RbScTl2I6 (R3), neutral I vacancy (site 2 of 2), 30-atom cell
functional: r²SCAN
maximum host-atom displacement Δr_max: 2.748 Å

Ti4GeC2P (P-6m2), neutral Ge self-interstitial, 32-atom simulation cell
functional: r²SCAN
maximum host-atom displacement Δr_max: 1.741 Å

LaPt3B (Pm), neutral Pt-site vacancy (12-fold site), 30-atom simulation cell
functional: r²SCAN
maximum host-atom displacement Δr_max: 0.122 Å

SrMg2Zn2 (I4/mmm), neutral N interstitial, 25-atom cell
functional: r²SCAN
maximum host-atom displacement Δr_max: 0.157 Å

BaSe2O5 (C2/c), neutral Cu interstitial defect, 32-atom simulation cell
functional: r²SCAN+D3(BJ)
maximum host-atom displacement Δr_max: 0.836 Å

RbKCd2As2 (P4mm), neutral Cd self-interstitial, 24-atom simulation cell
functional: r²SCAN
maximum host-atom displacement Δr_max: 0.480 Å

KNaAu2Se2 (Amm2), neutral Na self-interstitial, 24-atom simulation cell
functional: r²SCAN
maximum host-atom displacement Δr_max: 1.576 Å

EuCd2Sb2 (P-3m1), neutral Cd self-interstitial, 30-atom simulation cell
functional: PBEsol
maximum host-atom displacement Δr_max: 0.112 Å

In3Ga4AlAs8 (Cm), neutral In self-interstitial, 32-atom simulation cell
functional: r²SCAN
maximum host-atom displacement Δr_max: 2.454 Å

PbRuTeO6 (P312), neutral Pb self-interstitial, 27-atom simulation cell
functional: PBEsol
remark: doubtful: the result may have an error that comes from the set-up or the analysis
maximum host-atom displacement Δr_max: 2.911 Å

InGa2AlSb4 (P-42m), neutral Al self-interstitial, 32-atom simulation cell
functional: r²SCAN
maximum host-atom displacement Δr_max: 2.711 Å

BaPtSnGe2 (I4mm), neutral O interstitial defect, 25-atom simulation cell
functional: r²SCAN
maximum host-atom displacement Δr_max: 0.306 Å

TlNiGaF6 (P312), neutral Ni interstitial, 27-atom cell
functional: HSE06
maximum host-atom displacement Δr_max: 0.154 Å

PtGeTe (P213), neutral Ge self-interstitial, 24-atom simulation cell
functional: r²SCAN
maximum host-atom displacement Δr_max: 1.760 Å

GaSb-I, neutral H interstitial defect, 32-atom simulation cell
functional: PBEsol
maximum host-atom displacement Δr_max: 0.525 Å

Y6As5S (C2/m), neutral S self-interstitial, 36-atom simulation cell
functional: r²SCAN
maximum host-atom displacement Δr_max: 0.374 Å